Computed values

Q: What does r2SCAN+D3(BJ) give for BaSrO2 (space group P-6m2)?
A: The computed smallest direct gap is 3.333 eV.

Q: What does rMS-RPBEl give for a (001) slab of SiGe (space group Pnnm) (H-passivated thin film, t = 7.9 Å)?
A: The electron affinity χ is 3.14 eV.

Q: What does optB88-vdW+U give for Gd substituting for Ta in 2H-tantalum diselenide (space group P63/mmc) (site fraction 1/8)?
A: The density of states N(E) averaged over approximately E_F ± 0.4 eV is 0.563 states/eV per atom, the spin polarization near the Fermi level is 2.56 %, the net magnetic moment of the simulation cell (spin only) is 7.069 μB and the maximum site-projected spin moment is 6.879 μB.

Task: estimate the rSCAN result for a (100) slab of Y2VAsO8 (space group I-4m2) (10.6-Å-thick slab) (remark: doubtful: it includes the strain energy of another functional's geometry).
Answer: γ_surf 0.67 J m-2